Computed values

Task: estimate the DFT-r2SCAN result for the magnesium-phosphorus pair (Mg_Si–P_C) in 4H-silicon carbide (on the quasi-cubic site of C and the quasi-cubic site of Si, net spin 3 μB at charge +2 and 2 μB at charge +1) (remark: the spin is unsure; one charge would lose its carrier to a band; such barriers missed their lab check, and real ones can be far lower).
Answer: classical capture barrier from the configuration-coordinate curves (hole capture at charge +1) 0.22 eV and Marcus capture barrier (hole capture at charge +1) 0.22 eV

Q: What does HSE06-D3(BJ)//r2SCAN+rVV10 give for the reaction OH* + H2S → SH* + H2O (surface group's replacement) on OH-functionalized amorphous InGaZnO4 (6.9 groups/nm²) (1.16 nm² cell) (remark: not checked against measurements; a higher saddle may lie on the way; one patch of a glass that a learned potential made; other bonds change too; the saddle covers only a later part of the step; the saddle covers only part of the step)?
A: The reverse barrier (largest rise from a minimum to a saddle) is 0.76 eV.

Q: What does RPBE on r2SCAN geometries give for scandium diffusion by exchange with a vacancy in hexagonal tantalum nitride (TaN) (#187) (on Ta's site, paired with a vacancy of Ta) (remark: not checked against measurements)?
A: The solute-vacancy binding energy (positive if they attract) is 0.54 eV.

Q: What does DFT-r2SCAN give for an O atom (bonded to 4 Zn; 2.78 Å from the defect) at interstitial H (charge -1; as H on metal; nearest metals Zn at 1.6 Å, In at 1.9 Å, Zn at 2.1 Å, Zn at 2.6 Å and Zn at 3.2 Å) in amorphous oxide of In and Zn in the atomic ratio 1:2 (remark: not checked against measurements; a learned potential made the glass; usually not the lowest form at this charge; without the cell's charged background, about 0.2 eV higher per unit of positive charge; with the core hole its sign may differ)?
A: The initial-state O 1s binding-energy shift (relative to its element's mean in the defect-free film) is -0.33 eV and the initial-state O 1s binding-energy shift (relative to the same atom without the defect) is -0.13 eV.

Task: estimate the DFT-r2SCAN result for Sb on Hf's site in HfZrO4 (Pc) (net spin 1 μB at charge -2 and 0 μB at charge -3, in a metastable form at charge -2) (remark: one charge is never the lowest (negative U); the same atoms are lower as another defect; the host also self-traps holes; such energies were too low in their lab check).
Answer: vertical emission energy if radiative (hole capture at charge -3) 2.79 eV

Task: estimate the DD-PBE0 on HSE06 geometries result for substitutional technetium on the gallium site in 3C-gallium phosphide (charge -1, spin 1/2, about C3v symmetry, nucleus: P with 1 Tc at 2.33 Å and 3 Ga at 2.34 Å, 2.33 Å from the atom with the most spin) (remark: the isotropic part lacks core polarization).
Answer: isotropic ³¹P hyperfine coupling a 37.7 MHz and axial ³¹P hyperfine coupling b (A∥ = a + 2b) 16.1 MHz

Task: estimate the binary-encounter-Bethe (BEB) theory on G0W0 levels//ωB97X-D3(BJ) result for gaseous AlH2Br (name: bromodihydridoaluminium) (remark: not checked against measurements).
Answer: total electron-impact ionization cross section at 100 eV 7.53 Å², total electron-impact ionization cross section at 200 eV 5.49 Å², total electron-impact ionization cross section at 500 eV 3.01 Å² and total electron-impact ionization cross section at 1000 eV 1.77 Å²

Q: What does HSE06 on r2SCAN geometries give for an O atom (bonded to 1 Ga and 2 Zn; 3.29 Å from the defect) at interstitial H (charge -1; as a hydroxyl; nearest metals Ga at 2.4 Å, Ga at 2.6 Å, Zn at 2.7 Å, Ga at 2.8 Å and Ga at 2.8 Å) in amorphous Ga-Zn oxide (Ga:Zn = 1:1) (remark: such values missed their lab check; a learned potential made the glass; metals trap two of the electrons)?
A: The quadrupole coupling C_Q of ¹⁷O is 6.56 MHz.